{"compound": "MoWN", "space_group": "No. 113", "method": "GGA-PBEsol", "modulus of elasticity in shear [GPa]": 137, "tensile modulus [GPa]": 363}
{"compound": "Os3Sc3Ge2B", "space_group": "No. 62", "method": "Meep, on r²SCAN", "extinction ratio of the wire-grid polariser at a wavelength of 365 nm [dB]": 30.6, "transmission of the wire grid at 365 nm [%]": 65}
{"compound": "Ga2CuLi4", "space_group": "No. 166", "method": "r²SCAN", "orientationally averaged coefficient of linear thermal expansion α_L at room temperature from fully quasiharmonic r²SCAN calculations [ppm/°C]": 31.8, "proportion of the positive part of the thermal expansion coefficient α at room temperature cancelled by phonons with Grüneisen parameter γ < 0, from the r2SCAN functional [%]": 0.00, "Young's modulus times the square of the r2SCAN mean linear thermal expansion coefficient at room temperature [J/(m³ K²)]": 63.5}
{"compound": "SnLa2Te7", "space_group": "No. 65", "method": "vdW-DF-cx", "volume [Å3/atom]": 31.7}
{"compound": "Al2ZnSiN4", "space_group": "No. 4", "method": "r²SCAN", "modulus of elasticity in shear [GPa]": 128, "tensile modulus [GPa]": 321}
{"compound": "orthorhombic bismuth niobate", "method": "r²SCAN", "modulus of elasticity in shear [GPa]": 35, "tensile modulus [GPa]": 92}
{"compound": "BaSiBr", "space_group": "No. 82", "method": "r²SCAN", "magnetic moment [μ_B/atom]": 0.00}
{"compound": "ordered Gd2W2.25Mo0.75O12", "space_group": "No. 146", "method": "HSE", "volume [Å3/atom]": 23.2}
{"compound": "Mo2Lu5O12", "space_group": "No. 5", "method": "r²SCAN+U", "magnetic moment [μ_B/atom]": 0.05}
{"compound": "Ga4Ge2As4H5BrCl4", "space_group": "P3m1", "system": "gap: HSE06, wavelength: 589, thickness: 500", "method": "r²SCAN with spin-orbit coupling, by independent particles and with the shift to HSE06's gap", "spread in the absorption edge across light polarizations with SOC [eV]": 2.81, "maximum theoretical photovoltaic efficiency of a 500 nm thick absorber layer including spin-orbit coupling [%]": 25.2, "high-frequency dielectric constant in the independent-particle approximation with spin-orbit coupling": 5.66}
{"compound": "Fe10MnTa9Sb10", "space_group": "No. 25", "method": "r²SCAN", "density [g/cm3]": 11.07, "energy relative to the most stable decomposition products [meV per atom]": 55, "cohesive energy of the solid [eV/atom]": 5.03, "DOS at the Fermi level [per eV per atom]": 0.09}
{"compound": "CuBaK", "space_group": "No. 164", "system": "spin-orbit: if heavy", "method": "r²SCAN", "ω_log (r2SCAN, with any SOC correction) [meV]": 7.4, "twice the first moment of the Eliashberg function α²F(ω) [meV²]": 18}
{"compound": "Ga9In3O17", "space_group": "No. 194", "method": "r²SCAN+rVV10 with independent particles and HSE06's gap, at long wavelengths", "static birefringence Δn (IPA)": 0.017, "n(0) (IPA)": 1.93}
{"compound": "iron(II) oxide", "space_group": "No. 40", "system": "gap: HSE06, wavelength: 633, thickness: 200", "method": "r²SCAN+U with independent particles and HSE06's gap, at long wavelengths", "n(0) (IPA)": 2.08, "static birefringence Δn (IPA)": 0.061, "experiment": "FeO (wüstite, Fm-3m): refractive index = 2.32 (at 589 nm)"}
{"compound": "ScBi3O7", "space_group": "No. 20", "method": "Meep, on r²SCAN", "extinction ratio of the wire-grid polariser at a wavelength of 365 nm [dB]": 3.5, "transmission of the wire grid at 365 nm [%]": 87}
{"compound": "β-mercury sulfide", "method": "Boltzmann transport at a constant relaxation time (r²SCAN's bands fitted to HSE06's, with spin-orbit coupling)", "peak σS² along the most favorable axis relative to σS² along the least favorable axis at equal n-type doping (300 K)": 1.0, "p-type power factor anisotropy at room temperature (best-axis peak over worst-axis value at the same doping)": 1.0, "p-type N_v*K* at room temperature and a carrier density of 10²⁰ cm⁻³": 3.6}
{"compound": "Al3Si9O3N13", "space_group": "No. 6", "method": "r²SCAN", "density [g/cm3]": 3.13, "cohesive energy of the solid [eV/atom]": 6.04}
{"compound": "tetraindium triselenide", "space_group": "No. 51", "method": "r²SCAN", "magnetic moment [μ_B/atom]": 0.00}
{"compound": "BiCa2SbO6", "space_group": "No. 14", "system": "temperature: 600, bands: hse06, doping: 21", "method": "Boltzmann transport with scattering in proportion to the density of states (r²SCAN's bands fitted to HSE06's, with spin-orbit coupling)", "S (n-type, 10²¹ cm⁻³, 600 K, 1/τ ∝ DOS) [uV/K]": -13, "p-type Seebeck coefficient S (p = 10²¹ cm⁻³, T = 600 K, τ⁻¹ ∝ DOS) [uV/K]": 79}
{"compound": "Pd6K7Se12I", "space_group": "No. 160", "method": "r²SCAN", "bulk modulus K [GPa]": 29}
{"compound": "Ti2ScB4C", "space_group": "No. 166", "method": "r²SCAN", "modulus of elasticity in shear [GPa]": 227, "tensile modulus [GPa]": 514}
{"compound": "AlFeMnTi", "space_group": "No. 216", "method": "r²SCAN", "formation energy per atom [eV/atom]": -0.31}
{"compound": "Mo3FeCa2O12", "space_group": "No. 88", "method": "r²SCAN+U", "density [g/cm3]": 4.62, "energy relative to the most stable decomposition products [meV per atom]": 30}
{"compound": "B33 NiZr", "method": "GGA-PBEsol", "modulus of elasticity in shear [GPa]": 38, "tensile modulus [GPa]": 106}